r2SCAN meta-GGA predicts that tetragonal tantalum manganese iron carbide (TaMnFe₂C) [P4/mmm] has an absorption cross section per particle volume (C_abs/V) for a small sphere immersed in water, 400 to 700 nm of 8.5 μm²/μm³ and an absorption cross section per particle volume (C_abs/V) for a small sphere immersed in water, 700 to 1350 nm of 3.0 μm²/μm³.